Simulation summary

- amorphous As2Se3 network, reaction Se-Se + H2O → Se-OH + H-Se of one molecule with one Se-Se bond, at one 2.36 Å bond picked for a low product, with the attacked Se bonded to 1 Se and 1 As, and the leaving Se to 1 Se and 1 As at an angle of 108° to the bond: rev-vdW-DF2 on r2SCAN+rVV10 geometries (remark: not checked against measurements; a learned potential made the glass) energy of the molecule beside the bond before it reacts (relative to the free gas and the empty glass) -0.48 eV
- amorphous CaMgSi2O6 network, reaction Mg-O + NH3 → Mg-NH2 + H-O of one molecule with one Mg-O bond, one representative 1.99 Å Mg–O bond, attacked Mg bonded to 5 O, leaving O bonded to 1 Si, 1 Mg and 1 Ca at 101° and 114° to the bond: PBE0-D3(BJ) on r2SCAN+rVV10 geometries (remark: not checked against measurements; a learned potential made the glass; other bonds change too; the search is unsure in glasses with a metal) energy of the molecule beside the bond before it reacts (relative to the free gas and the empty glass) -0.14 eV